Computed values

Crystal; Case; Method; Remark; Result
amorphous gallium zinc oxide with an atomic Ga:Zn ratio of 1:2; Ga atom (bonded to 4 O at 1.81 to 1.88 Å) (the higher in coupling of 2 such), sample 3, generated by quenching, no defect introduced; DFT-r2SCAN; "such values missed their lab check; a learned potential made the glass"; "⁷¹Ga C_Q 12.0 MHz; EFG asymmetry parameter η 0.75"
Ga2O3 with an amorphous structure; "Ga atom (bonded to 5 O; 2.53 Å from the defect) at interstitial H (charge -1; as a hydroxyl; nearest metals Ga at 2.5 Å, Ga at 2.5 Å, Ga at 2.8 Å, Ga at 2.9 Å and Ga at 3.1 Å)"; HSE06 on r2SCAN geometries; "such values missed their lab check; a learned potential made the glass; metals trap two of the electrons"; ⁷¹Ga C_Q -22.8 MHz
amorphous indium gallium zinc oxide with an atomic ratio of In:Ga:Zn = 2:3:1; "Ga atom (bonded to 4 O; 1.89 Å from the defect) at an O vacancy (charge +2; the missing O was bonded to 1 In, 1 Ga and 1 Zn; nearest metals Zn at 1.7 Å, Ga at 1.9 Å, In at 2.3 Å, Ga at 3.5 Å and Ga at 3.8 Å)"; HSE06 on r2SCAN geometries; "such values missed their lab check; a learned potential made the glass; the sign means little, as η is near 1"; ⁷¹Ga C_Q 14.1 MHz
amorphous gallium zinc oxide with an atomic Ga:Zn ratio of 2:1; "Ga atom (bonded to 4 O; 3.79 Å from the defect) at an O vacancy (charge +2; the missing O was bonded to 2 Ga and 1 Zn; nearest metals Ga at 2.0 Å, Ga at 2.4 Å, Zn at 2.9 Å, Ga at 3.0 Å and Zn at 3.7 Å)"; LAK on r2SCAN geometries; "such values missed their lab check; a learned potential made the glass; includes a lasting rearrangement of the glass"; ⁷¹Ga C_Q -17.9 MHz
amorphous indium gallium oxide with an atomic In:Ga ratio of 3:1; Ga atom (bonded to 4 O at 1.82 to 1.95 Å), sample 7, generated by quenching, no defect introduced; HSE06 on r2SCAN geometries; "such values missed their lab check; a learned potential made the glass"; ⁷¹Ga C_Q 24.6 MHz
amorphous indium gallium oxide with an atomic In:Ga ratio of 1:5; "Ga atom (bonded to 4 O; 3.15 Å from the defect) at interstitial H (charge -1; as H on metal; nearest metals Ga at 1.5 Å, In at 2.5 Å, Ga at 2.8 Å, Ga at 2.9 Å and Ga at 3.2 Å)"; DFT-r2SCAN; "such values missed their lab check; a learned potential made the glass; usually not the lowest form at this charge"; "⁷¹Ga C_Q 20.7 MHz; EFG asymmetry parameter η 0.75"
amorphous indium gallium oxide with an atomic In:Ga ratio of 1:1; "Ga atom (with a share of the trapped electrons; neighbours O at 1.88, 1.90 and 1.95 Å; nearest metal In at 2.70 Å; 4.09 Å from the defect) at interstitial H (charge -1; as a hydroxyl; nearest metals Ga at 2.3 Å, Ga at 2.5 Å, In at 2.6 Å, Ga at 2.6 Å and In at 2.9 Å)"; LAK on r2SCAN geometries; "such values missed their lab check; a learned potential made the glass; metals trap two of the electrons, and in HSE06 such forms are almost never as stable as charge +1; includes a lasting rearrangement of the glass"; "⁷¹Ga C_Q -16.1 MHz; EFG asymmetry parameter η 0.65"
amorphous indium gallium zinc oxide with an atomic ratio of In:Ga:Zn = 1:4:1; Ga atom (bonded to 5 O at 1.81 to 2.04 Å), sample 8, generated by quenching, no defect introduced; DFT-r2SCAN; "such values missed their lab check; a learned potential made the glass"; "⁷¹Ga C_Q 22.1 MHz; EFG asymmetry parameter η 0.25"
amorphous indium gallium zinc oxide with an atomic ratio of In:Ga:Zn = 2:1:2; "Ga atom (bonded to 5 O; 2.54 Å from the defect) at interstitial H (charge +1; as a hydroxyl; nearest metals Zn at 2.5 Å, Ga at 2.5 Å, Zn at 2.5 Å, In at 2.7 Å and In at 2.7 Å)"; HSE06 on r2SCAN geometries; "such values missed their lab check; a learned potential made the glass; includes a lasting rearrangement of the glass"; ⁷¹Ga C_Q -21.4 MHz
amorphous indium gallium oxide with an atomic In:Ga ratio of 1:2; "Ga atom (bonded to 5 O; 3.50 Å from the defect) at an O vacancy (charge +2; the missing O was bonded to 3 Ga; nearest metals Ga at 1.9 Å, Ga at 2.2 Å, Ga at 2.6 Å, In at 2.8 Å and Ga at 3.1 Å)"; DFT-r2SCAN; "such values missed their lab check; a learned potential made the glass; includes a lasting rearrangement of the glass"; "⁷¹Ga C_Q 16.5 MHz; EFG asymmetry parameter η 0.58"
amorphous gallium zinc oxide with an atomic Ga:Zn ratio of 5:1; "Ga atom (bonded to 4 O; 3.88 Å from the defect) at an O vacancy holding one H (charge +1; as H on metal; the missing O was bonded to 2 Ga and 1 Zn; nearest metals Ga at 1.8 Å, Ga at 2.2 Å, Zn at 2.4 Å, Ga at 2.9 Å and Ga at 3.1 Å)"; LAK on r2SCAN geometries; "such values missed their lab check; a learned potential made the glass; the sign means little, as η is near 1"; ⁷¹Ga C_Q -10.5 MHz
amorphous indium gallium zinc oxide with an atomic ratio of In:Ga:Zn = 1:3:6; "Ga atom (bonded to 4 O; 2.63 Å from the defect) at interstitial H (charge -1; as a hydroxyl; nearest metals Zn at 2.4 Å, Zn at 2.4 Å, Ga at 2.6 Å, In at 2.7 Å and Ga at 3.0 Å)"; DFT-r2SCAN; "such values missed their lab check; a learned potential made the glass; metals trap two of the electrons, and in HSE06 such forms are almost never as stable as charge +1; includes a lasting rearrangement of the glass"; "⁷¹Ga C_Q -6.3 MHz; EFG asymmetry parameter η 0.57"
amorphous gallium zinc oxide with an atomic Ga:Zn ratio of 1:1; "Ga atom (bonded to 4 O; 3.15 Å from the defect) at interstitial H (charge -1; as H on metal; nearest metals Ga at 1.5 Å, Zn at 2.1 Å, Ga at 2.7 Å, Zn at 2.9 Å and Ga at 3.1 Å)"; HSE06 on r2SCAN geometries; "such values missed their lab check; a learned potential made the glass; usually not the lowest form at this charge"; ⁷¹Ga C_Q -11.3 MHz
amorphous indium gallium oxide with an atomic In:Ga ratio of 2:1; Ga atom (bonded to 5 O at 1.83 to 2.29 Å), sample 3, generated by quenching, no defect introduced; HSE06 on r2SCAN geometries; "such values missed their lab check; a learned potential made the glass"; ⁷¹Ga C_Q 27.6 MHz
amorphous indium gallium zinc oxide with an atomic ratio of In:Ga:Zn = 4:1:1; "Ga atom (bonded to 5 O; 3.59 Å from the defect) at an O vacancy with one H 3.6 Å away (charge -1; as H on metal; the missing O was bonded to 2 In, 1 Ga and 1 Zn; the metals nearest to the vacant site are Zn at 1.8 Å, In at 1.8 Å, Zn at 2.5 Å, In at 2.7 Å and In at 3.5 Å)"; DFT-r2SCAN; "such values missed their lab check; a learned potential made the glass; it may ionize in a larger cell; metals trap two of the electrons, and in HSE06 such forms are almost never as stable as charge +1"; "⁷¹Ga C_Q 15.6 MHz; EFG asymmetry parameter η 0.48"
amorphous In-Ga-Zn oxide (In:Ga:Zn = 1:3:2); "Ga atom (bonded to 4 O; 2.65 Å from the defect) at interstitial H (charge +1; as a hydroxyl; nearest metals Ga at 2.3 Å, Zn at 2.4 Å, Zn at 2.4 Å, Ga at 2.7 Å and Zn at 2.7 Å)"; DFT-r2SCAN; "such values missed their lab check; a learned potential made the glass"; "⁷¹Ga C_Q -18.4 MHz; EFG asymmetry parameter η 0.43"